Calculated properties

CdCs2I6Sr in P2_1/c by r2SCAN+rVV10 -> bulk modulus 16 GPa
K2O9Se2V in Cc by r2SCAN+U+rVV10 -> bulk modulus 53 GPa
Ca3N2 in Pnma by DFT-r2SCAN -> bulk modulus 73 GPa
Al2GeMgO6 in P2_1/c by DFT-r2SCAN -> bulk modulus 166 GPa